| formula | symmetry | system | observed | functional | remark | result |
|---|---|---|---|---|---|---|
| C4 Nb1 Ti2 W1 | R-3m | neutral point defect V_Nb, 32-atom cell, from the pure elements | - | AM05 | doubtful: it includes the strain energy of another functional's geometry | defect formation energy 6.86 eV |
| Ag1 Pt1 Zr4 | P4/mmm | - | - | HSE06 | doubtful: it includes the strain energy of another functional's geometry | E_f -0.46 eV atom⁻¹ |
| C1 N1 Ta2(110) | Cmc21 | 4.1 Å film | - | HISS | - | density of states N(E) averaged over approximately EF ± 0.2 eV 0.458 states/eV per atom |
| wurtzite cadmium sulphide | P63mc | point defect Zr_Cd, 1 in 18 | - | AM05 | doubtful: the moment doesn't fit the electron count, so bands are partly filled on this k-mesh | net spin magnetic moment per cell 1.747 μB; largest on-site spin moment 0.854 μB |
| Mg5Al9 | R-3m | neutral Al-on-Mg antisite (16-fold site), 56-atom cell | - | r²SCAN | - | density of states N(E) averaged over approximately EF ± 0.4 eV 0.385 states/eV per atom |
| PtTeSe4 | P-1 | sheet, 1 layer | - | optB88-vdW | doubtful: it includes the strain energy of another functional's geometry | E_f -0.02 eV atom⁻¹ |
| trigonal rubidium hexafluorogermanate | - | - | - | PBEsol | - | E_f -2.79 eV atom⁻¹ |
| Ti3Pt2Si3 | Cmcm | Nb substituting for Ti (15-fold site), 1 in 18 | - | r2SCAN+SOC | doubtful: it includes the strain energy of another functional's geometry | substitution energy 0.34 eV |
| Cr1 Ni3 | P4/mmm | - | - | HSE06 | - | density of states N(E) averaged over approximately EF ± 0.4 eV 0.813 states/eV per atom |
| Ir1 V9 | C2/m | - | - | LDA | - | density of states N(E) averaged over approximately EF ± 0.2 eV 1.169 states/eV per atom |
| Rb2GeClBr3 | Immm | - | - | LDA | - | hole conductivity effective mass (directional harmonic mean) 0.191 m0 |
| lanthanum arsenate (LaAsO4) | I41/a | point defect P_As, 1 in 10 | - | mBEEF | doubtful: it includes the strain energy of another functional's geometry | substitution energy -3.78 eV |
| ScPt2Zn | I4/mmm | neutral Pt-on-Sc antisite, 32-atom cell, from the pure elements | - | r²SCAN | - | defect formation energy 2.15 eV |
| Pu1 Rh3(111) | Pm-3m | 6.8 Å film | - | rev-vdW-DF2 | doubtful: it includes the strain energy of another functional's geometry | surface formation energy 2.20 J/m2 |
| Li1 Na1 O2 Zn1 | P3m1 | - | - | GW (G₀W₀@HSE06) | - | theoretical largest energy gap near the Fermi level 4.308 eV; theoretical gap between the highest occupied and lowest unoccupied levels 4.308 eV |
| Bi1 O1 Sc2 | P4/nmm | neutral point defect V_O, 32-atom cell | - | LDA | - | density of states N(E) averaged over approximately EF ± 0.4 eV 0.496 states/eV per atom |
| Br1 F2 K3(100) | Immm | 6.4 Å film | - | HSEsol | - | E_vac − E_VBM 5.41 eV |
| zirconium silicate (ZrSiO4) | I41/amd | point defect Ge_Si, 1 in 6 | undoped ZrSiO4 (body-centred tetragonal, I41/amd): band gap 6.5 eV (approximate experimental value) | HSE06 | - | theoretical largest energy gap near the Fermi level 6.459 eV; theoretical gap between the highest occupied and lowest unoccupied levels 6.459 eV |
| Al3 Co1 Ru2 | P4/nmm | neutral point defect Al_Ru (site 2 of 2), 24-atom cell, from the pure elements | - | HSE06 | doubtful: it includes the strain energy of another functional's geometry | defect formation energy 0.20 eV |
| Ni1 Pt2 W1(100) | I4/mmm | 3.8 Å film | - | MGGAC | - | electron work function 5.51 eV |
| Pb3S2Se | Immm | - | - | optPBE-vdW | doubtful | hole conductivity effective mass (directional harmonic mean) 0.138 m0 |
| La1 Mg2 Pt1 | Cmcm | - | - | HSE06 | - | density of states N(E) averaged over approximately EF ± 0.4 eV 0.451 states/eV per atom; shear modulus (VRH average) 30.39 GPa; E_VRH 78.57 GPa; ω_max(Γ) of the simulation cell 256.0 cm^-1; Poisson's ratio from the Hill-averaged bulk and shear moduli 0.293; longitudinal wave velocity of the polycrystalline aggregate 3.916 km s⁻¹ |
| Au2 Sr1 Zn2(100) | P4/nmm | 6.8 Å film | - | GAM | doubtful: it includes the strain energy of another functional's geometry | surface formation energy 0.47 J/m2 |
| lead(IV) sulfide (PbS2) | Pnnm | (010) facet, 10.5 Å film | - | GW (G₀W₀@r2SCAN) | - | theoretical minimum direct energy gap 1.674 eV |
| Au2 Ca1 Ge1 S2 Se2 | C2 | - | - | r²SCAN | - | hole conductivity effective mass (directional harmonic mean) 0.660 m0 |
| Al9 Sr1 Y2 | R-3m | point defect K_Sr, 1 in 4 | - | r²SCAN | - | density of states N(E) averaged over approximately EF ± 0.4 eV 0.409 states/eV per atom |
| Ba2 O7 Ta2 | C2/m | neutral point defect V_O (site 1 of 3), 33-atom cell | - | DD-RSH-CAM | - | theoretical largest energy gap near the Fermi level 5.620 eV; theoretical gap between the highest occupied and lowest unoccupied levels 5.620 eV |
| Cu1 Fr5 O2 Po1 | P4/mmm | point defect Cl_Po, 1 in 4 | - | PBEsol | - | substitution energy -0.76 eV |
| Au2 Hf1 Zn1(110) | Fm-3m | 9.2 Å film | - | r2SCAN+SOC | - | density of states N(E) averaged over approximately EF ± 0.2 eV 0.524 states/eV per atom |
| Ruddlesden-Popper Ba2ZrO4 | - | point defect Ce_Ba, 1 in 10 | - | HSE06 | doubtful: the moment doesn't fit the electron count, so bands are partly filled on this k-mesh | theoretical largest energy gap near the Fermi level 2.473 eV; theoretical gap between the highest occupied and lowest unoccupied levels 0.000 eV; net spin magnetic moment per cell 1.25 μB; largest on-site spin moment 0.985 μB |
| C1 Hf6 O2 | P-31m | - | - | LAK | - | density of states N(E) averaged over approximately EF ± 0.4 eV 0.599 states/eV per atom |
| Bi1 Rh4 Sb3 Sr2 | C222 | point defect As_Sb (5-fold site), 1 in 9 | - | AM05 | doubtful: it includes the strain energy of another functional's geometry | substitution energy -0.12 eV |